r²SCAN run on Al2 Co5 Cu3 (space group Pm, No. 6) (remark: doubtful) finished: ΔH_mix relative to Cu4Al (R-3m) and Co4Al (R-3m) = 88.26 meV per atom